rSCAN run on BaAg2GeS4 (space group #23), (001) surface, 11.9 Å thick film finished: IP = 5.3 eV
sX-LDA run on AgBSe2, (110)-oriented slab, thickness ≈ 8 Å, indices referred to the ordered cell, Te substituted for the outermost Se finished: IP = 5.8 eV
r²SCAN run on YScCSe (space group #186), (11-20) surface, 7.2 Å thick film finished: IP = 4.0 eV
HSE run on beryllium mercury telluride BeHg4Te5, (010)-oriented slab, thickness ≈ 9 Å, indices referred to the ordered cell, Se substituted for the outermost Te finished: IP = 5.6 eV
HISS run on cesium ruthenium oxide Cs4RuO4 (space group #87), (100) surface, 8.5 Å thick film (remark: not the ground state) finished: IP = 3.2 eV
r²SCAN run on AgMnO4 (space group P21/c), (010) surface, 8.3 Å film finished: IP = 6.7 eV
TM run on Hf3S2SeTe3 (space group #157), atomically thin sheet, 1-layer-thick film finished: IP = 4.7 eV
r2SCAN+D3(BJ)-ATM run on barium vanadium tin fluoride BaVSn2F8 (space group #2), (010) surface, 16.5 Å thick film finished: IP = 3.1 eV
sX-LDA run on tin sulfide SnS2 (space group #122), (110) surface, 10.1 Å thick film finished: IP = 7.2 eV [observed: SnS2 (P-3m1): ionisation energy = 6.44 eV (single crystal, 300 K, slight surface contamination, possible band bending, XPS)]
r²SCAN run on TiGeN2O (space group #9), (010) surface, 9.0 Å thick film finished: IP = 5.4 eV
PBEsol+D3(BJ) run on Bi2Sb4S3Te6 (space group #8), atomically thin sheet, 1-layer-thick film finished: IP = 5.0 eV
HISS run on indium aluminum selenide InAlSe3, atomically thin sheet (remark: doubtful) finished: IP = 7.1 eV
GGA-PBEsol run on InAu2SbBi2 (space group #160), (11-20) surface, 4.7 Å thick film finished: IP = 4.1 eV
HISS run on strontium magnesium chromium nitride SrMg2CrN4 (space group #31), (010) surface, 11.2 Å thick film finished: IP = 5.0 eV
HSE run on Rb2KOCl (space group #63), (110) surface, 15.8 Å thick film finished: IP = 2.7 eV
MVS run on B4PAs2Sb (space group #160), (11-20) surface, 8.5 Å thick film finished: IP = 5.3 eV
r2SCAN+rVV10 run on antifluorite Mg2Si, (111) surface, 7.3 Å thick film finished: IP = 3.5 eV
GGA-PBEsol run on GaAl2P2Sb (space group #119), (100) surface, 4.0 Å thick film finished: IP = 4.9 eV
HSE run on Al6PAs5 (space group #5), (100) surface, 12.0 Å thick film finished: IP = 5.9 eV
r2SCAN+rVV10 run on gallium bromide GaBr2, (001)-oriented slab, ≈10 Å thick, Br → I substitution at the outermost Br sites finished: IP = 6.5 eV
GGA-PBEsol run on sodium lithium lead antimonide Na2Li2PbSb2 (space group #166), (10-11) surface, 8.4 Å thick film finished: IP = 3.7 eV
WC run on rubidium gallium iodide Rb4GaI5 (space group #79), (100) surface, 22.5 Å thick film finished: IP = 4.9 eV
HSE06+D3 run on ZrS2I2 (space group P-1), sheet, 2 layers finished: IP = 6.6 eV
r2SCAN+D3(BJ) run on K2CdGeSe4 (space group I-42m), (100) surface, 7.9 Å film finished: IP = 6.0 eV